Simulation summary

## Mg6GaSi2 [Immm]
r²SCAN results
average Bader volume of Mg: 8.7 Å3
average Bader volume of Ga: 49.1 Å3
average Bader volume of Si: 38.4 Å3

## Sc2Rh4GeSi [Amm2]
r²SCAN results
Ge-site Vzz: 9.41 ×10²¹ V/m²
Ge quadrupolar asymmetry parameter ηQ: 0.27
magnitude of the Ge quadrupole coupling constant: 44.6 MHz
maximum germanium nuclear quadrupole resonance (NQR) frequency: 7.39 MHz
Si-site Vzz: 2.85 ×10²¹ V/m²
Si quadrupolar asymmetry parameter ηQ: 0.49

## Co2PtTe4 [Fd-3m]
r²SCAN results
interband part of Im ε(ω) at a photon energy of 3 eV: 15
interband part of Im ε(ω) at a photon energy of 5 eV: 5.5

## CeSbBr6 [C2/m]
r²SCAN+rVV10 results
calculated electronic band gap: 1.00 eV

## SnTaNbO6 [P-31c]
r²SCAN results
ΔE(VB1–VB2): 1.12 eV

## Tl2CuCdBr5 [Cmc21]
r²SCAN+rVV10 results
calculated spin-orbit-corrected direct band-gap energy: 1.59 eV

## MnTeBr [Pmmn]
r²SCAN+rVV10 results
calculated E_gap with SO coupling: 0.00 eV

## Zr5Ge2Si2 [Cmce]
r²SCAN results
plasma frequency ωp: 2.60 eV
RMS Fermi velocity: 2.82 ×10⁵ m/s
bulk resistivity × electron mean free path: 21.9 ×10⁻¹⁶ Ω m²
smallest principal plasma frequency: 2.26 eV
largest principal plasma frequency: 2.88 eV
product of resistivity and electron mean free path along the most favourable axis: 17.6 ×10⁻¹⁶ Ω m²

## HfZr2TiCu2 [P4mm]
r²SCAN results
remark: metallic, and in good metals electrons carry most of the heat
Pugh's ductility index (B/G): 2.37
compressional wave velocity: 4.79 km s⁻¹
transverse acoustic velocity: 2.49 km s⁻¹
average sound velocity: 2.79 km s⁻¹
Debye temp.: 316 K
glass limit of κ_lat: 0.79 W/m-K

## Mg14ZrSn [Amm2]
r²SCAN results
interband part of Im ε(ω) at a photon energy of 3 eV: 7.3
interband part of Im ε(ω) at a photon energy of 5 eV: 1.6

## La3Si5 [Cmcm]
r²SCAN results
V/N: 22.6 Å3/atom

## C8H20NiO4P2S4 [P21/c]
r²SCAN + SOC results
valence-band spin splitting: 0.00 meV
linear-in-k valence-band spin-splitting parameter: 0.00 eV Å
conduction-band spin splitting: 0.00 meV
k-linear conduction-band spin-splitting coefficient: 0.00 eV Å

## BaN4 [P-1]
r²SCAN results
bulk resistivity times mean free path along the axis where the product is largest: 46.9 ×10⁻¹⁶ Ω m²

## Rb2MnH5 [P4/mmm]
r²SCAN results
me* in the ab plane: 0.73 m₀

## C4H14Al2N2O10P2 [P21/c]
r²SCAN+rVV10 shifted to the HSE06 gap results
refractive index in the long-wavelength limit: 1.59
electronic dielectric constant: 2.53
refractive index n (λ = 589 nm): 1.60
long-wavelength Δn: 0.009
birefringence at 589 nm: 0.009
Abbe coefficient: 85

## K3SmAc2Te6 [C2/m]
r²SCAN+rVV10 shifted to the HSE06 gap results
refractive index at 589 nm at 34° to the c axis: 2.49
n (E ∥ b, λ = 589 nm): 2.72
refractive index for 589 nm light polarised at an angle of 50° to the a-axis: 2.72

## La2Co2Rh3B4 [Fmmm]
r²SCAN results
average Bader volume of La: 19.1 Å3
average Bader volume of Co: 11.6 Å3
average Bader volume of Rh: 16.0 Å3
average Bader volume of B: 9.2 Å3

## Ac2PtO4 [Cmce]
r²SCAN results
electron band mass: 2.20 m₀

## LaNi2Ga3 [P6/mmm]
r²SCAN results
width of the hyperbolic frequency range: 0.00 eV
average imaginary part of the interband relative permittivity (800–2500 nm): 17

## SrHfTeO6 [P-31c]
r²SCAN results
calculated smallest direct band-gap energy Eg,dir: 3.84 eV
calculated E_gap with SO coupling: 3.70 eV

## Rb3ScNp2O9 [P-3m1]
r²SCAN results
enthalpy of formation: -2.92 eV/atom

## Mg2CdPuO6 [R3]
r²SCAN+U results
Cd-site Vzz: 4.31 ×10²¹ V/m²
Cd quadrupolar asymmetry parameter ηQ: 0.00

## Co3V2O8 [Cmc21]
HSE06 results
maximum magnitude of the atomic-sphere moment μ(Co): 2.61 Bohr magnetons

## Ag2Cr2TiSe6 [P-31m]
HSE06 results
calculated electronic band gap: 0.97 eV